compound & space group & functional & remark & computed band gap [eV] & observed \\
\hline
ordered Mg0.25Hg0.75Te & P-43m & HSE & - & 0.77 & - \\
Y10C3Sb4 & I4/mmm & r²SCAN & - & 0.00 & - \\
K3NaSn3Se8 & P4/nbm & HSE & - & 2.43 & K3NaSn3Se8 (tetragonal): band gap = 2.2 eV \\
Cu8TiSn3S12 & P1 & B3LYP & - & 1.43 & - \\
Ag2GeTe3 & Imm2 & HSE & - & 0.00 & Ag2GeTe3 (phase not stated): band gap = 0.25 eV (thermal gap, transport) \\
TbReB4 & Pbam & HSE & 4f levels left out & 0.00 & - \\
Ba8Ca7La8Bi8ZnO48 & C2/m & HSE & - & 3.62 & - \\
Al2SbP & I-42d & HSE & - & 1.81 & - \\
Er2Si2O7 & C2/m & r²SCAN & 4f levels left out & 5.44 & - \\
NaSc3S4 & R-3m & r²SCAN & - & 0.00 & - \\
PrAlO3 & R-3c & HSE & 4f levels left out & 5.42 & - \\
ScTi & P-6m2 & r2SCAN+rVV10 & - & 0.00 & - \\